## tetragonal Ca3Sc2Os (space group P4/mmm)
DFT (PBEsol) results
C33: 61.55 GPa
C44: 17.83 GPa
Hill-averaged Poisson ratio: 0.278
longitudinal wave velocity of the polycrystalline aggregate: 4.251 km s⁻¹
polycrystalline transverse sound velocity: 2.359 km s⁻¹
θD from the mean sound velocity: 259.4 K

## Zr4GaGeC2 (space group P-6m2)
DFT (PBEsol) results
C33: 250.6 GPa
C44: 101.0 GPa
Hill-averaged Poisson ratio: 0.231
longitudinal wave velocity of the polycrystalline aggregate: 6.374 km s⁻¹
polycrystalline transverse sound velocity: 3.768 km s⁻¹
θD from the mean sound velocity: 489.6 K

## hexagonal TaZrN2 (space group P-62m)
DFT (PBEsol) results
C33: 746.0 GPa
C44: 147.8 GPa
Hill-averaged Poisson ratio: 0.245
longitudinal wave velocity of the polycrystalline aggregate: 6.943 km s⁻¹
polycrystalline transverse sound velocity: 4.034 km s⁻¹
θD from the mean sound velocity: 594.0 K

## hexagonal Sc3RuGa3Ge2 (space group P-62m)
DFT (PBEsol) results
C33: 195.4 GPa
C44: 85.82 GPa
Hill-averaged Poisson ratio: 0.247
longitudinal wave velocity of the polycrystalline aggregate: 5.588 km s⁻¹
polycrystalline transverse sound velocity: 3.239 km s⁻¹
θD from the mean sound velocity: 416.2 K

## rhombohedral Ti7TaC4 (space group R3m)
HSE06 hybrid DFT results
C33: 341.0 GPa
C44: 66.86 GPa
Hill-averaged Poisson ratio: 0.299
longitudinal wave velocity of the polycrystalline aggregate: 6.669 km s⁻¹
polycrystalline transverse sound velocity: 3.568 km s⁻¹
θD from the mean sound velocity: 501.4 K

## tetragonal CaPtCuSi2 (space group I-4m2)
HSE06 hybrid DFT results
C33: 203.6 GPa
C44: 63.05 GPa
Hill-averaged Poisson ratio: 0.298
longitudinal wave velocity of the polycrystalline aggregate: 5.155 km s⁻¹
polycrystalline transverse sound velocity: 2.767 km s⁻¹
θD from the mean sound velocity: 358.7 K

## hexagonal YZrB4 (space group P6/mmm), superlattice with a 1 + 1 repeat
HSE06 hybrid DFT results
C33: 406.9 GPa
C44: 217.7 GPa
Hill-averaged Poisson ratio: 0.121
longitudinal wave velocity of the polycrystalline aggregate: 9.329 km s⁻¹
polycrystalline transverse sound velocity: 6.125 km s⁻¹
θD from the mean sound velocity: 897.8 K

## KCdTlCl6 (space group P312)
DFT (PBEsol) results
C33: 13.50 GPa
C44: 6.32 GPa
Hill-averaged Poisson ratio: 0.328
longitudinal wave velocity of the polycrystalline aggregate: 2.594 km s⁻¹
polycrystalline transverse sound velocity: 1.311 km s⁻¹
θD from the mean sound velocity: 141.0 K

## hexagonal Ni3Pb (space group P6_3/mmc)
HSE06 hybrid DFT results
C33: 272.2 GPa
C44: 45.05 GPa
Hill-averaged Poisson ratio: 0.336
longitudinal wave velocity of the polycrystalline aggregate: 4.458 km s⁻¹
polycrystalline transverse sound velocity: 2.217 km s⁻¹
θD from the mean sound velocity: 313.2 K

## rhombohedral InGa2B2Sb5 (space group R3m)
DFT (PBEsol) results
C33: 135.0 GPa
C44: 29.68 GPa
Hill-averaged Poisson ratio: 0.271
empirical Vickers hardness estimate: 4.869 GPa
longitudinal wave velocity of the polycrystalline aggregate: 4.189 km s⁻¹
polycrystalline transverse sound velocity: 2.348 km s⁻¹

## HfZnIn2 (space group P4/mmm)
WC results
C33: 162.6 GPa
C44: 54.86 GPa
Hill-averaged Poisson ratio: 0.274
longitudinal wave velocity of the polycrystalline aggregate: 4.117 km s⁻¹
polycrystalline transverse sound velocity: 2.298 km s⁻¹
θD from the mean sound velocity: 283.4 K